First-principles data

an O vacancy with added 2 H near the interface of amorphous Al2O3 on amorphous In3GaZn2O8 (0.4 Å into the amorphous In3GaZn2O8 from interface 1) was studied in r2SCAN (remark: one site in one model; one charge is only metastable; the glass itself may hold the carrier; the same calculation in HSE06 missed its lab check), where its (+2/0) charge transition level above the a-In3GaZn2O8 VBM equals 1.90 eV.